Sn3PbGe4Si4 in Cm
functional: MACE-MPA-0 (machine-learned potential)
cell volume per atom: 26.3 A^3/atom

Fe$_{2}$CoNi in I$\bar{4}$m2
functional: GGA-PBE
cell volume per atom: 11.4 A^3/atom